When Hg2GeSiP4 (space group I-4, no. 82) is calculated with DFT-r2SCAN, the density is 5.98 g/cm³, the energy above competing phases is 5 meV/atom and the cohesive energy is 2.94 eV/atom.

When Sc2GeO5 (space group C2/c, no. 15) is calculated with r2SCAN+rVV10, the calculated band gap is 5.02 eV.